Calculated properties

We ran r²SCAN on YZnSn2 (P4/nmm) (+0.5% biaxial strain in the (001) plane) and found that its cell parameter a is 4.358 Å, its lattice constant c is 9.845 Å, its theoretical density is 6.958 g/cm3, its average nearest-neighbour interatomic distance is 2.956 Å, its minimum first-shell coordination distance d_min of Sn is 2.791 Å and its maximum first-shell bond length around tin is 3.299 Å.
We ran optB88-vdW on Ag1 Cu1 Pd1 Zn1 (#99) (remark: doubtful: it relaxed to a cell whose proportions differ from the given one's by over 8%) and found that its DOS near EF (about ±0.2 eV) is 0.321 states/eV per atom and its avg. Fermi velocity vF is 8.252 10⁵ m/s.
When Al1 In1 N3 Sc1 (#156) is calculated with PET-OMat-S (machine-learned potential), the lowest optical-branch frequency at the BZ center (negative for an imaginary mode) is 124.8 1/cm.
We ran PBEsol on Ca1 Cd1 S3 Sr1 (#15) (remark: without LO-TO splitting) and found that its highest-frequency Γ mode without LO–TO splitting is 283 1/cm.
We ran HSE06 on Al8 Cu3 Hg1 (#221) and found that its computed electronic band gap is 0.00 eV.
We ran PET-OMAD-S (machine-learned potential) on LaCu4In (Cmmm) and found that its volume is 17.0 Å^3/atom.
When Sn3Si2Ge2C3 (Cm) is calculated with MACE-MPA-0 (machine-learned potential), the isotropic aggregate VS is 2.367 km s⁻¹ and the Debye temperature derived from elastic moduli is 304.5 K.
When Ge1 Nb2 Si7 W2 (#99) is calculated with PBEsol (remark: without LO-TO splitting), the highest-frequency Γ mode without LO–TO splitting is 413 1/cm.
When As2 K1 Mg2 Rb1 (#99) is calculated with HSE06, the computed direct gap Eg,dir is 1.902 eV.
We ran PBEsol on Mo1 Ta3 W4 (#65) and found that its formation energy per atom is -0.10 eV per atom.
When Ga1 Ir3 V2 (#123) is calculated with r²SCAN, the volume is 13.7 Å^3/atom.
When Ga4 P1 Sb3 (#215) is calculated with AM05+SOC, the DOS near EF (about ±0.2 eV) is 0.029 states/eV per atom.